Simulation summary

## Al2RhRu (No. 123)
PBEsol results
remark: doubtful: it relaxed to a cell whose proportions differ from the given one's by over 8%
elastic constant C33: 375.1 GPa
elastic constant C44: 122.7 GPa
Poisson's ratio (Hill average): 0.265
longitudinal speed of sound in a polycrystal: 6.801 km/s
transverse speed of sound in a polycrystal: 3.849 km/s
elastic Debye temperature: 540.1 K

## Sn2PbP2Se6 (P-3)
r2SCAN results
elastic constant C33: 55.27 GPa
elastic constant C44: 18.58 GPa
energy of mixing from Sn3P2Se6 and Pb3P2Se6 in the P-3 structure: 6.067 meV/atom
Poisson's ratio (Hill average): 0.361
longitudinal speed of sound in a polycrystal: 3.127 km/s
transverse speed of sound in a polycrystal: 1.456 km/s